At the N12 level, SrCuZn2Sn (space group Imm2, #44) shows a computed band gap of 0.00 eV. At the mBEEF level, SrMg2Ag3 (space group P6/mmm, #191) shows a V/N of 22.8 Å³/atom. At the r2SCAN level, Ga2AlN3 (space group C2221, #20) shows a V/N of 11.0 Å³/atom. At the PBEsol level, SrHgF4 (space group P4/mmm, #123) shows a refractive index at a wavelength of 193 nm of 1.518, an extinction coefficient k at 193 nm of 0.728, a static refractive index n(0) averaged over directions of 1.706 and a birefringence (ne − no) of -0.039. At the PBEsol level, RbNa2CuO2 (space group I4/mmm, #139) shows a wavenumber of the lowest-lying optical phonon at the Brillouin zone centre (negative if imaginary) of 54.47 cm-1, a lattice thermal conductivity (κxx + κyy + κzz)/3 at room temperature of 1.620 W/m-K, a κL (⊥ c, 300 K) of 1.904 W/m-K, a lattice contribution to the c-axis thermal conductivity at room temperature of 1.052 W/m-K, an average κL at room temperature (isotopically pure) of 1.625 W/m-K and an average high-frequency dielectric constant of 3.587. According to LDA, AlB3P3As (space group Pm, #6) has a V/N of 13.9 Å³/atom. At the r2SCAN level, TiMo5 (space group P4/mmm) shows a bulk resistivity at room temperature of 6.0 μΩ-cm. According to vdW-DF-cx, ordered Ta0.5Nb0.5PtPd4 (space group C2/m, #12) has a density of electronic states g(E) within roughly 0.4 eV on either side of the Fermi level of 0.648 states/eV per atom. At the r2SCAN level, Mg6Se4TeS (space group Cm, #8) shows a calculated density of 3.211 g/cm³, an average nearest-neighbor distance of 2.551 Å, a unit cell dimension a of 21.95 Å, a unit-cell edge length b of 4.233 Å, a cell parameter along the c axis of 7.332 Å and a cell angle beta (conventional cell) of 109.4 degrees. At the LDA level, ordered ScTiSi0.5Ge0.5 (space group Imma, #74) shows a density of electronic states g(E) within roughly 0.4 eV on either side of the Fermi level of 0.933 states/eV per atom. According to SevenNet-0 (machine-learned potential), TaMo7 (space group P4/mmm, #123) (remark: without LO-TO splitting) has a highest Γ-point phonon frequency of 182 cm-1. According to TPSS, B2Al4AsSb5 (space group P3m1) (+2.25% shear strain between [0001] and [1-100]) has a computed band gap of 0.00 eV. At the r2SCAN+D3(BJ) level, Cu2Si (space group Immm, #71) shows a density of electronic states g(E) within roughly 0.2 eV on either side of the Fermi level of 0.246 states/eV per atom, an average Fermi velocity of 8.669 10⁵ m/s, an orientationally averaged unscreened plasma frequency of 7.256 eV and a direction-averaged ρλ of 9.381 10⁻¹⁶ Ω m². According to PBEsol, K2YTlI6 (space group R3) has a stiffness matrix element C13 of 10.45 GPa, a stiffness matrix element C33 of 12.10 GPa, a stiffness matrix element C44 of 5.49 GPa, a Poisson's ratio (Hill) of 0.371, a vL (polycrystal) of 2.037 km/s and an isotropic aggregate VS of 0.923 km/s. At the MACE-MPA-0 (machine-learned potential) level, Hf2InN (space group R3m, #160) shows a wavenumber of the lowest-lying optical phonon at the Brillouin zone centre (negative if imaginary) of 72.37 cm-1. According to MACE-MPA-0 (machine-learned potential), Sc2TiNbGe2 (space group P-4m2, #115) (remark: without LO-TO splitting) has a highest Γ-point phonon frequency of 256 cm-1. At the PET-OMat-S+D3(BJ) (machine-learned potential) level, ordered GaSbTe2.5Se0.5 (space group Cm, #8) shows a formation energy from the elements of -0.19 eV per atom. According to RS-DDH+SOC, zircon-type hafnium orthosilicate (-2% uniaxial deformation along [110]) has a computed smallest valence-to-conduction band gap at the same k-point of 8.643 eV. At the HSE06 level, ordered CdBr1.5Cl1.5 (space group C2, #5) shows a computed band gap of 3.88 eV. According to r2SCAN+D3(BJ)-ATM, K2HfCl2I4 (space group C2/m, #12) (remark: without LO-TO splitting) has a highest Γ-point phonon frequency of 298 cm-1. According to SCAN+rVV10, Sr2PbS3 (space group P-3m1, #164) has a V/N of 27.0 Å³/atom. At the evGW@r2SCAN level, LaAlTe2 (space group Pm, #6) (-1.2% uniaxial deformation along [001]) shows a computed band gap of 0.92 eV. At the r2SCAN level, CsBaN3O6 (space group R3, #146) (lattice parameters set to CsCaN3O6 values) shows a wavenumber of the lowest-lying optical phonon at the Brillouin zone centre (negative if imaginary) of 52.88 cm-1, an average high-frequency dielectric constant of 2.806, a static refractive index n(0) averaged over directions of 1.675 and a birefringence (ne − no) of 0.070. According to r2SCAN, PbGe2SSeTe (space group I4mm) has a CBM effective mass of 0.20 m₀.